DFT results

Compound; Space group; Functional; Result
lanthanum plutonium tantalum nitride La2PuTaN5; No. 36; r2SCAN meta-GGA; formation energy -1.53 eV per atom
Li2GeVO5; No. 129; r²SCAN+U; bulk modulus 104 GPa
Mg2ZrO4; C2/m; r2SCAN meta-GGA; "shear modulus 63.1 GPa; Young's modulus 165 GPa; Poisson ratio 0.30; density 3.75 g/cm³; hydrostatic bulk modulus 138 GPa; universal anisotropy index 1.2"
Cs2Th(NO3)6; No. 14; r2SCAN meta-GGA; "mean Bader charge (Cs) 0.95 e; mean Bader charge (Th) 2.86 e; mean Bader charge (N) 0.90 e; mean Bader charge (O) -0.56 e"
Cd(VO)2(PO4)2; No. 14; HSE06 hybrid DFT; "sizes of the largest moments within atomic spheres (V) 0.73 μB; sizes of the largest moments within atomic spheres (O) 0.11 μB"
RbPbIF2; Cmcm; r²SCAN with spin–orbit coupling; "valence spin splitting 0.00 meV; valence spin splitting coefficient α 0.00 eV Å; conduction spin splitting 0.00 meV; conduction spin splitting coefficient α 0.00 eV Å"
Y-Ni-Ga compound YNi3Ga2; No. 191; r2SCAN meta-GGA; "shear modulus 64.9 GPa; Young's modulus 169 GPa; Poisson ratio 0.30; density 7.63 g/cm³; hydrostatic bulk modulus 138 GPa; universal anisotropy index 0.03"
Y2Ir3Ge; P63/mmc; r2SCAN meta-GGA; "electrons per atom (filled shells, Y 4d) 2.1; band centre from the Fermi level (filled shells, Y 4d) -2.74 eV; electrons per atom (filled shells, Ir 5d) 8.0; band centre from the Fermi level (filled shells, Ir 5d) -2.81 eV; electrons per atom (filled shells, Ge 4s) 1.3; band centre from the Fermi level (filled shells, Ge 4s) -9.73 eV"
Pd5Sb; C2/m; r2SCAN meta-GGA; "reflectance (450 nm) 58 %; reflectance (550 nm) 62 %; reflectance (633 nm) 65 %; reflectance (650 nm) 65 %"
Hf-Pd-Pt compound HfPdPt; No. 164; r2SCAN meta-GGA; "wavelength (dip in reflectance) 600 nm; reflectance (dip in reflectance) 45 %"
lutetium ruthenium germanide Lu3Ru2Ge3; No. 63; r2SCAN meta-GGA; formation energy -0.82 eV per atom
La2CoSn2; C2/m; r2SCAN meta-GGA; bulk modulus 49 GPa
La-Pt-Zn compound La2PtZn5; No. 63; r2SCAN meta-GGA; "interband ε2 (0.5 eV) 102; interband ε2 (0.75 eV) 76; interband ε2 (1 eV) 57; interband ε2 (1.25 eV) 40; interband ε2 (1.5 eV) 28; interband ε2 (2 eV) 15"
CsBa2IO6; No. 148; r2SCAN meta-GGA; electron effective mass 0.63 electron masses
calcium platinum germanide Ca5Pt2Ge; No. 140; r2SCAN meta-GGA; formation energy -0.83 eV per atom
La-Ag-Al compound La3Ag9Al2; No. 71; r2SCAN meta-GGA; "states at the Fermi level per eV per atom of its element (La 5d) 1.10; states at the Fermi level per eV per atom of its element (La 4f) 0.12; states at the Fermi level per eV per atom of its element (Ag 4d) 0.046; states at the Fermi level per eV per atom of its element (Al 3p) 0.66"